DFT results

Mo3Sb (space group Pm-3n) by DFT-r2SCAN → formation enthalpy 0.10 eV atom⁻¹
PdHg2Ag2F18 (space group P-3), (0001) face by HSE06, as a correction to r2SCAN+rVV10 → ionisation energy calculated with HSE06 11.52 eV, electron affinity (EA) from the HSE06 hybrid functional 8.75 eV
Sn9IrLiK4 (space group I4mm) by r2SCAN+rVV10 → total magnetic moment per atom 0.00 μB/atom
ordered In2Se2.5S0.5 (space group I-4m2) by r2SCAN+rVV10 → modulus of rigidity 16 GPa, Young's modulus (Y) 44 GPa
Zr12O4N9 (space group R-3m) by DFT-r2SCAN → calculated density 6.98 g/cm3, energy relative to competing phases 122 meV/atom, atomisation energy per atom 7.11 eV atom⁻¹, density of states at the Fermi level 0.29 per eV per atom
Ti3GeO8 (space group P4_122) by DFT-r2SCAN → K0 196 GPa
Ga2Ir5Hf (space group P4/mmm) by DFT-r2SCAN → total magnetic moment per atom 0.00 μB/atom
TaLuCa2O6 (space group Pc), (010) face, against: GaAs by DFT-r2SCAN → ionisation potential from a semi-local functional 6.41 eV, electron affinity at the semilocal level 1.44 eV